compound & space group & functional & volume [A^3/atom] \\
\hline
intermetallic Hf2Cu2In & P4_2/mnm & r2SCAN+rVV10 & 17.1 \\